According to HSEsol, a nanosheet of Cl₃I₃PbTi has a calculated E_g of 2.3 eV.